DFT results

Calculations on Sc2MnTeO8 (Cmmm) (spins alternating (010) planes) with r²SCAN yield a threshold energy for strong absorption (10 per micrometer) of 2.989 eV, a R(589 nm) of 19.61 %, a refractive index at a wavelength of 589 nm of 2.581, a 589 nm extinction coefficient of 0.139, a refractive index at a wavelength of 193 nm of 2.167 and a 193 nm extinction coefficient of 1.148. With HLE17, we obtain for monoclinic RuO4 (C2/c) (at p = 1.5 GPa) a threshold energy for strong absorption (10 per micrometer) of 2.673 eV, a R(589 nm) of 24.26 %, a refractive index at a wavelength of 589 nm of 2.941, a 589 nm extinction coefficient of 0.000, a refractive index at a wavelength of 193 nm of 1.374 and a 193 nm extinction coefficient of 1.351. Calculations on monoclinic InScC3N6 (Cm) (lattice fixed to that of YScC3N6) with HSE06 yield a threshold energy for strong absorption (10 per micrometer) of 3.722 eV, a R(589 nm) of 15.37 %, a refractive index at a wavelength of 589 nm of 2.290, a 589 nm extinction coefficient of 0.000, a refractive index at a wavelength of 193 nm of 1.955 and a 193 nm extinction coefficient of 1.037. With SOGGA, we obtain for tetragonal Cu2CaGeSe4 (I-4) a threshold energy for strong absorption (10 per micrometer) of 1.190 eV, a R(589 nm) of 23.95 %, a refractive index at a wavelength of 589 nm of 2.530, a 589 nm extinction coefficient of 0.920, a refractive index at a wavelength of 193 nm of 1.838 and a 193 nm extinction coefficient of 1.837. When SrO (Fm-3m) is measured, the refractive index is 1.87 (average index). With MS0, we obtain for hexagonal SrO (P6_3/mmc) a threshold energy for strong absorption (10 per micrometer) of 4.379 eV, a R(589 nm) of 10.49 %, a refractive index at a wavelength of 589 nm of 1.958, a 589 nm extinction coefficient of 0.000, a refractive index at a wavelength of 193 nm of 1.849 and a 193 nm extinction coefficient of 1.018. With PBEsol, we obtain for CdAs2 (I4122) (+2% biaxial strain in the (110) plane) a threshold energy for strong absorption (10 per micrometer) of 1.483 eV, a R(589 nm) of 51.03 %, a refractive index at a wavelength of 589 nm of 5.185, a 589 nm extinction coefficient of 2.026, a refractive index at a wavelength of 193 nm of 1.085 and a 193 nm extinction coefficient of 2.225. Calculations on orthorhombic BiScO4 (Cmmm) (under biaxial strain of +1% in the (010) plane) with r²SCAN yield a threshold energy for strong absorption (10 per micrometer) of 2.410 eV, a R(589 nm) of 19.23 % and a refractive index at a wavelength of 589 nm of 2.507. In experiments on unstrained InCuS2 (chalcopyrite, I-42d), the refractive index is 2.6. Calculations on CuAu-ordered InCuS2 (uniaxial ε_[110] = +1%, ε⊥ = 0) with r²SCAN yield a threshold energy for strong absorption (10 per micrometer) of 1.886 eV, a R(589 nm) of 25.78 %, a refractive index at a wavelength of 589 nm of 2.869, a 589 nm extinction coefficient of 0.702, a refractive index at a wavelength of 193 nm of 2.042 and a 193 nm extinction coefficient of 1.925. Calculations on monoclinic NbCuO3 (P2_1/c) (under biaxial strain of -2% in the (001) plane) with GW (G0W0 from r2SCAN) yield a threshold energy for strong absorption (10 per micrometer) of 1.937 eV, a R(589 nm) of 32.26 %, a refractive index at a wavelength of 589 nm of 3.472, a 589 nm extinction coefficient of 0.709, a refractive index at a wavelength of 193 nm of 2.454 and a 193 nm extinction coefficient of 1.374. With PBEsol, we obtain for orthorhombic InAuS2 (Pna2_1) a threshold energy for strong absorption (10 per micrometer) of 2.126 eV, a R(589 nm) of 35.40 %, a refractive index at a wavelength of 589 nm of 3.890, a refractive index at a wavelength of 193 nm of 1.836 and a 193 nm extinction coefficient of 1.974. With HSE06, we obtain for Ba2Sc2O5 (Pbam) (at 6 GPa) a threshold energy for strong absorption (10 per micrometer) of 6.029 eV, a R(589 nm) of 10.63 %, a refractive index at a wavelength of 589 nm of 1.967, a 589 nm extinction coefficient of 0.000, a refractive index at a wavelength of 193 nm of 2.564 and a 193 nm extinction coefficient of 0.264. Calculations on hexagonal CaH2 (unrelaxed symmetry: Cmcm) with B3PW91 yield a threshold energy for strong absorption (10 per micrometer) of 3.944 eV, a R(589 nm) of 13.13 %, a refractive index at a wavelength of 589 nm of 2.136, a 589 nm extinction coefficient of 0.000, a refractive index at a wavelength of 193 nm of 2.628 and a 193 nm extinction coefficient of 1.800.